Calculated properties

trigonal As1 Ga1 In1 Sb1 (P3m1) was studied in r2SCAN meta-GGA, where its volume equals 29 Å³ per atom.